compound & space group & system & functional & remark & result \\
\hline
F₃Na₃O₃W & No. 146 & neutral tungsten-on-sodium antisite (site 3 of 3), 30-atom host supercell, chemical potentials taken from the elemental phases & LDA & doubtful: it includes the strain energy of another functional's geometry & formation energy 5.72 eV \\
AgInMgSSe₂ & No. 8 & - & PBEsol & - & shear modulus (Hill average) 14.28 GPa; Young's modulus (Hill average) 39.35 GPa; highest zone-centre vibration of the computed cell 316.1 cm⁻¹; energy of mixing from MgAgInSe3 and MgAgInS3 in the Cm structure 11.8 meV/atom; Poisson's ratio (Hill average) 0.378; longitudinal speed of sound in a polycrystal 3.930 km/s \\